DFT results

Cu6 cluster adsorbed on Si(110) with 1 ML H (H to top Si atom ratio of 1:1), lowest form found, unreacted with the surface
functional: HSE06+D3(BJ)//r²SCAN+rVV10
remark: the same calculation in r2SCAN+rVV10 missed its lab check; a larger cell may hold a lower, longer shape; rests on an intact structure that is metastable against reacting with the surface
binding energy per atom relative to isolated adatoms (positive = bound): 0.84 eV
E_bind per atom, free-atom reference (positive = stable): 2.13 eV
energy to split into supported clusters of 4 and 2 atoms: 1.47 eV

cluster of 5 Au atoms on the bare TiC(100) surface, lowest form found, unreacted with the surface
functional: r²SCAN+rVV10
remark: this method missed its lab check
binding energy per atom relative to isolated adatoms (positive = bound): 0.73 eV
energy cost of splitting off one atom as an isolated adatom: 1.02 eV
excess energy per atom relative to the bulk metal: 0.65 eV
E_bind per atom, free-atom reference (positive = stable): 3.17 eV
energy to split into supported clusters of 3 and 2 atoms: 1.07 eV

a 4-atom Sb cluster on bare TiN(111), ending in Ti, lowest form found, unreacted with the surface
functional: GGA-PBEsol
remark: the same calculation in r2SCAN+rVV10 missed its lab check; includes a change of the slab's own moment; the slab's magnetism may be an artefact
binding energy per atom relative to isolated adatoms (positive = bound): 0.07 eV
energy cost of splitting off one atom as an isolated adatom: 0.10 eV
E_bind per atom, free-atom reference (positive = stable): 5.11 eV
energy to split into supported clusters of 2 and 2 atoms: 0.16 eV

a 4-atom Ir cluster on bare MgO(100), lowest form found, unreacted with the surface
functional: GGA-PBEsol
remark: the same calculation in r2SCAN+rVV10 missed its lab check
binding energy per atom relative to isolated adatoms (positive = bound): 2.65 eV
energy cost of splitting off one atom as an isolated adatom: 4.03 eV
excess energy per atom relative to the bulk metal: 3.31 eV
E_bind per atom, free-atom reference (positive = stable): 5.07 eV
energy to split into supported clusters of 2 and 2 atoms: 4.97 eV

Sn4 cluster adsorbed on the bare (100) surface of distorted cubic TaN, lowest form found, unreacted with the surface
functional: RPBE
remark: the same calculation in r2SCAN+rVV10 missed its lab check; a soft, vacancy-free slab, unlike the real crystal
binding energy per atom relative to isolated adatoms (positive = bound): 0.06 eV
energy cost of splitting off one atom as an isolated adatom: 0.22 eV
E_bind per atom, free-atom reference (positive = stable): 2.73 eV
energy to split into supported clusters of 2 and 2 atoms: 0.16 eV

a 2-atom Co cluster on Cu(111), lowest form found, unreacted with the surface
functional: r²SCAN+rVV10
remark: this method missed its lab check
binding energy per atom relative to isolated adatoms (positive = bound): 0.19 eV
energy cost of splitting off one atom as an isolated adatom: 0.38 eV
E_bind per atom, free-atom reference (positive = stable): 3.33 eV

a 6-atom Ir cluster on graphene, lowest form found, unreacted with the surface
functional: rev-vdW-DF2
remark: the same calculation in r2SCAN+rVV10 missed its lab check
binding energy per atom relative to isolated adatoms (positive = bound): 3.05 eV
energy cost of splitting off one atom as an isolated adatom: 4.56 eV
excess energy per atom relative to the bulk metal: 3.14 eV
E_bind per atom, free-atom reference (positive = stable): 4.57 eV
energy to split into supported clusters of 4 and 2 atoms: 4.84 eV
energy to split into supported clusters of 3 and 3 atoms: 5.53 eV

4-atom Ag nanocluster on ML h-BN, lowest form found, unreacted with the surface
functional: HSE06+D3(BJ)//r²SCAN+rVV10
remark: the same calculation in r2SCAN+rVV10 missed its lab check
binding energy per atom relative to isolated adatoms (positive = bound): 1.08 eV
E_bind per atom, free-atom reference (positive = stable): 1.31 eV
energy to split into supported clusters of 2 and 2 atoms: 1.09 eV